Simulation summary

| formula | space group | system | theory | defect formation enthalpy with the Fermi energy at midgap [eV] |
|---|---|---|---|---|
| triclinic C₂₂H₈F₈ | P-1, #2 | vacancy on the hydrogen sublattice (V_H), 2i site, fractional coordinates 0.52, 0.44, 0.86, growth regime where this defect forms most readily | r2SCAN+rVV10 with HSE06 band edges | 1.81 |